Within vdW-DF2, La6Sb2AsBr6 in P-31m is found to have an average DOS within approximately ±0.4 eV of the Fermi level of 0.487 states/eV per atom.

Within BEEF-vdW, ZrTi2C3 in I4/mmm is found to have an average DOS within approximately ±0.4 eV of the Fermi level of 0.162 states/eV per atom.

Within PBEsol, substitutional In on the Ga site (2-fold site) in Ga5Fe in I4/mcm (substitution level 1/20) is found to have an average DOS within approximately ±0.4 eV of the Fermi level of 0.618 states/eV per atom.

Substitutional Na on the Ta site in CrSi2-type TaGe2 (doped with 11.1% sodium) was studied in PBEsol, where its average DOS within approximately ±0.4 eV of the Fermi level equals 0.320 states/eV per atom.

The neutral Ca self-interstitial in BiCa8Sb5 in I-4 (28-atom supercell) was studied in PBEsol, where its average DOS within approximately ±0.4 eV of the Fermi level equals 0.424 states/eV per atom.

Within BEEF-vdW, Ni6Pd5Mn in Pmm2 is found to have an average DOS within approximately ±0.4 eV of the Fermi level of 1.418 states/eV per atom, a spin polarization near the Fermi level of -47.26 % and a maximum local spin moment of 3.382 μ_B.

Substitutional Ni on the Cu site in Cu4PtTa in F-43m (doped with 25% nickel) was studied in LDA (remark: doubtful: the average over energy may be far from the value at the Fermi level itself, and can even change the other way), where its average DOS within approximately ±0.4 eV of the Fermi level equals 0.498 states/eV per atom.

A neutral La-on-Cu antisite (4-fold site) in Cu4La2CaSi4 in Immm (33-atom supercell) was studied in HSE06, where its average DOS within approximately ±0.4 eV of the Fermi level equals 0.363 states/eV per atom.

A neutral missing Ti atom in PtTiTe4 in P-3m1 (24-atom supercell) was studied in mBEEF, where its average DOS within approximately ±0.4 eV of the Fermi level equals 0.408 states/eV per atom.

Substitutional Br on the C site in rocksalt HfC (substitution level 1/16) was studied in vdW-DF3-opt1, where its average DOS within approximately ±0.4 eV of the Fermi level equals 0.213 states/eV per atom.

Within r2SCAN, substitutional Fe on the Ru site in RuTaP in Pnma (substitution level 1/8) is found to have an average DOS within approximately ±0.4 eV of the Fermi level of 0.318 states/eV per atom.

Within r²SCAN+SOC, As substituting for Se (site 2 of 4) in Ta2WSe4Te2 in P3m1 (1 in 16) (remark: doubtful: the cell's symmetry or starting geometry may have kept it from a lower structure) is found to have an average DOS within approximately ±0.4 eV of the Fermi level of 0.495 states/eV per atom.

Mo3VTe2Se6 in Pm was studied in r2SCAN, where its average DOS within approximately ±0.4 eV of the Fermi level equals 0.404 states/eV per atom.

Cu2Pd5Sb in Fmmm was studied in r2SCAN, where its average DOS within approximately ±0.4 eV of the Fermi level equals 0.479 states/eV per atom.

MoZr3Si2 in Pmc2_1 was studied in r2SCAN, where its average DOS within approximately ±0.4 eV of the Fermi level equals 0.636 states/eV per atom.

A15 IrNb3 was studied in PBEsol, where its average DOS within approximately ±0.4 eV of the Fermi level equals 0.762 states/eV per atom.

Within WC, V2PtNi8 in C2/m is found to have an average DOS within approximately ±0.4 eV of the Fermi level of 1.157 states/eV per atom.

A neutral missing Ru atom (site 3 of 4) in Al6NiIrRu4 in P4mm (48-atom supercell) was studied in HSE06, where its average DOS within approximately ±0.4 eV of the Fermi level equals 0.346 states/eV per atom.

A neutral missing Co atom in Cu3Co3Te8 in R-3m (28-atom supercell) was studied in LDA, where its average DOS within approximately ±0.4 eV of the Fermi level equals 0.620 states/eV per atom.

Within vdW-DF2, SnBa2SiGe2 in Pc is found to have an average DOS within approximately ±0.4 eV of the Fermi level of 0.160 states/eV per atom.

Within HSE06+D3(BJ), substitutional Sb on the Sn site in SnVS2Se2 in P-3m1 (substitution level 1/4) is found to have an average DOS within approximately ±0.4 eV of the Fermi level of 0.232 states/eV per atom, a spin polarization near the Fermi level of 67.16 %, a total spin magnetic moment of the cell of 4.433 μ_B and a maximum local spin moment of 1.327 μ_B.

Within r2SCAN, InNi3Ag in C2/m is found to have an average DOS within approximately ±0.4 eV of the Fermi level of 0.840 states/eV per atom, a spin polarization near the Fermi level of -32.88 % and a maximum local spin moment of 0.500 μ_B.

Within mBEEF, Zr3Hf5N2 in C2/c is found to have an average DOS within approximately ±0.4 eV of the Fermi level of 0.854 states/eV per atom.

Within rev-vdW-DF2, a neutral Si vacancy (site 3 of 4) in SnGeSi4 in P-3m1 (36-atom cell) is found to have an average DOS within approximately ±0.4 eV of the Fermi level of 0.188 states/eV per atom.